- trigonal Ba2AlSn2F11 (P32): HSE06, on the structure from r²SCAN electronic contribution to the relative permittivity at the HSE06 level 2.55
- tetragonal AgAlGeTe4 (I-4): HSE06, on the structure from r²SCAN+rVV10 electronic contribution to the relative permittivity at the HSE06 level 9.16
- NiMnIn2O6 (P21/c): HSE06, on the structure from r²SCAN+U electronic contribution to the relative permittivity at the HSE06 level 5.72
- calcio-olivine (Ca2SiO4): HSE06, on the structure from r²SCAN+U electronic contribution to the relative permittivity at the HSE06 level 2.72
- orthorhombic SrTi2O5 (Cmcm): HSE06, on the structure from r²SCAN electronic contribution to the relative permittivity at the HSE06 level 4.71
- BaCrO4 (Pnma): HSE06, on the structure from r²SCAN electronic contribution to the relative permittivity at the HSE06 level 3.33
- wolframite-type MgWO4 (P2/c): HSE06, on the structure from r²SCAN electronic contribution to the relative permittivity at the HSE06 level 3.93
- triclinic CaGe2O5 (P-1): HSE06, on the structure from r²SCAN+rVV10 electronic contribution to the relative permittivity at the HSE06 level 3.40
- CdAs2O6 (P-31m): HSE06, on the structure from r²SCAN electronic contribution to the relative permittivity at the HSE06 level 3.61
- cubic Sc4C3 (I-43d): HSE06, on the structure from r²SCAN electronic contribution to the relative permittivity at the HSE06 level 13.61
- Ag2S3 (Fdd2): HSE06, on the structure from HSEsol electronic contribution to the relative permittivity at the HSE06 level 5.55
- monoclinic Ba2VO4 (P21/c): HSE06, on the structure from r²SCAN+U electronic contribution to the relative permittivity at the HSE06 level 3.70